First-principles data

Formula  Space group  Case  Theory  Remark  Result
Pt5Ti3  P4/mmm  neutral platinum monovacancy (next to 5 Pt and 5 Ti), calculated in a cell of 32 atoms  TM  -  density of states within about 0.4 eV of the Fermi energy 0.625 states/eV per atom
BiInTi6  Amm2  neutral bismuth monovacancy, calculated in a cell of 32 atoms  DFT (PBEsol)  doubtful: the average over energy may be far from the value at the Fermi level itself, and can even change the other way  density of states within about 0.4 eV of the Fermi energy 1.356 states/eV per atom
UCoAl  P-62m  Ga substituting for Al, 1 in 9  DFT (r2SCAN)  doubtful  density of states within about 0.4 eV of the Fermi energy 0.988 states/eV per atom; spin polarization around the Fermi energy 37.40 %; M_tot per cell 15.03 μB; maximum site-projected spin moment 1.809 μB
Ti12Al4C7P  P-3m1  middle pair  DFT (r2SCAN)  -  density of states within about 0.4 eV of the Fermi energy 0.344 states/eV per atom
NbTi3N  R-3m  -  r²SCAN+SOC  -  density of states within about 0.4 eV of the Fermi energy 0.615 states/eV per atom
Ir3Zr2Mg  P4/mmm  substitutional platinum impurity at the iridium site (next to 6 Ir, 4 Mg and 4 Zr), site fraction 1/12  DFT (r2SCAN)  -  density of states within about 0.4 eV of the Fermi energy 0.489 states/eV per atom
Nb6PtGe  Pm-3  neutral Nb-on-Pt antisite, 32-atom cell  SOGGA11  -  density of states within about 0.4 eV of the Fermi energy 1.054 states/eV per atom
W3TaS5Se3  P3m1  substitutional niobium impurity at the tungsten site (site 1 of 3), site fraction 1/9  BEEF-vdW  -  density of states within about 0.4 eV of the Fermi energy 0.272 states/eV per atom
Cu6Pd  R-3m  -  r²SCAN+SOC  -  density of states within about 0.4 eV of the Fermi energy 0.290 states/eV per atom
Cu6Pt  R-3m  -  hybrid DFT (HSE06)  -  density of states within about 0.4 eV of the Fermi energy 0.227 states/eV per atom
Ni4CaSi6  I-42m  -  DFT (r2SCAN)  -  density of states within about 0.4 eV of the Fermi energy 0.322 states/eV per atom
GaPd12Mg3  P4/mmm  -  HISS  -  density of states within about 0.4 eV of the Fermi energy 0.549 states/eV per atom
2H-niobium diselenide  P63/mmc  substitutional bismuth impurity at the selenium site, site fraction 1/36  r²SCAN+D3(BJ)  doubtful: the cells may differ in a second way, such as a distortion that only some of them made, so their differences needn't come from the stated change  density of states within about 0.4 eV of the Fermi energy 0.650 states/eV per atom
BiPt2Te3  P-3m1  -  r²SCAN+SOC  -  density of states within about 0.4 eV of the Fermi energy 0.363 states/eV per atom
Ti4AuZn  P4/mmm  Zr substituting for Ti (next to 8 Ti and 4 Zn), 1 in 16  WC  -  density of states within about 0.4 eV of the Fermi energy 0.789 states/eV per atom
Co4FeCuSe8  I-4m2  neutral selenium monovacancy (next to 3 Co and 1 Fe), calculated in a cell of 28 atoms  r²SCAN+rVV10  not the ground state  density of states within about 0.4 eV of the Fermi energy 0.372 states/eV per atom; spin polarization around the Fermi energy -10.23 %; M_tot per cell 9.935 μB; maximum site-projected spin moment 3.422 μB